Computed values

Ir8Te3S9 in P1
functional: optB88-vdW
remark: doubtful: it includes the strain energy of another functional's geometry
excess enthalpy over a mechanical mixture of Pbcn Ir2S3 and Pbcn Ir2Te3: 122.2 meV per atom